DFT results

With r2SCAN meta-GGA, we obtain for Sc2CoZn [P4/mmm] a highest magnetic moment on any atom of 1.39 Bohr magnetons, a μ_0M of 0.00 T, an unsigned degree of spin polarisation at E_F of 0.00 % and a ferromagnetic stabilization energy relative to the lowest competing magnetic order of -12 meV per magnetic atom. Calculations on tetragonal H5Na2Ni [P4/nmm] with r2SCAN meta-GGA yield a highest magnetic moment on any atom of 0.39 Bohr magnetons, a μ_0M of 0.00 T and a ferromagnetic stabilization energy relative to the lowest competing magnetic order of -44 meV per magnetic atom. With r2SCAN meta-GGA, we obtain for tetragonal GeMn2SiY [I4mm] a highest magnetic moment on any atom of 3.36 Bohr magnetons, a μ_0M of 0.00 T, an unsigned degree of spin polarisation at E_F of 0.00 % and a ferromagnetic stabilization energy relative to the lowest competing magnetic order of -44 meV per magnetic atom. With r2SCAN meta-GGA, we obtain for hexagonal CoGe2Sc6 [P-62m] a highest magnetic moment on any atom of 0.38 Bohr magnetons, a μ_0M of 0.12 T and an unsigned degree of spin polarisation at E_F of 81 %. With r2SCAN meta-GGA, we obtain for CaCoRu2B2 [Cmmm] (remark: the magnetic order is undecided) a highest magnetic moment on any atom of 1.66 Bohr magnetons, a μ_0M of 0.27 T and an unsigned degree of spin polarisation at E_F of 41 %. Calculations on trigonal Fe7Si2 [P-3m1] with r2SCAN meta-GGA yield a highest magnetic moment on any atom of 2.63 Bohr magnetons, a μ_0M of 1.89 T, an unsigned degree of spin polarisation at E_F of 32 % and a ferromagnetic stabilization energy relative to the lowest competing magnetic order of 61 meV per magnetic atom. Calculations on FeNi5 [C2/m] with r2SCAN meta-GGA yield a highest magnetic moment on any atom of 3.04 Bohr magnetons, a μ_0M of 1.17 T, an unsigned degree of spin polarisation at E_F of 68 % and a ferromagnetic stabilization energy relative to the lowest competing magnetic order of 48 meV per magnetic atom. With r2SCAN meta-GGA, we obtain for cubic Fe13Ge3 [Pm-3m] a highest magnetic moment on any atom of 2.89 Bohr magnetons, a μ_0M of 2.02 T, an unsigned degree of spin polarisation at E_F of 48 % and a ferromagnetic stabilization energy relative to the lowest competing magnetic order of 101 meV per magnetic atom.